Computed values

With r2SCAN+rVV10, we obtain for Ba4PtSe3 [R-3m] a static permittivity of 13.3.
Calculations on PdBeLiBr5 [P21/m] with r2SCAN+rVV10 yield a static permittivity of 5.9.
With r2SCAN, we obtain for gallium(III) oxide (Ga2O3) [Cc] a static permittivity of 7.2. In the lab, Ga2O3 (C2/m) shows a static permittivity of 9.8.
With r2SCAN, we obtain for TiHfSr2O6 [P21/c] a static permittivity of 60.1. When SrHf0.5Ti0.5O3 (alloy) is measured, the static permittivity is 62.8 (epitaxial film, grown at 750 °C).